{"compound": "tetragonal Mg9In4", "space_group": "I4/m", "method": "r²SCAN", "N(E) within ~0.4 eV of EF [states/eV per atom]": 0.355}
{"compound": "tetragonal TiVAl2", "space_group": "I4/mmm", "method": "rev-vdW-DF2", "N(E) within ~0.4 eV of EF [states/eV per atom]": 0.731}
{"compound": "monoclinic SnSi4C", "space_group": "Cm", "system": "neutral Sn vacancy (next to 4 Si), 36-atom cell", "method": "optB88-vdW", "N(E) within ~0.4 eV of EF [states/eV per atom]": 0.225}
{"compound": "rhombohedral Sc4Rh2CoZn", "space_group": "R-3m", "system": "Ti atom occupying a Sc lattice site (next to 1 Co, 4 Rh, 6 Sc and 3 Zn), 1 in 16", "method": "GGA-PBEsol", "N(E) within ~0.4 eV of EF [states/eV per atom]": 0.566}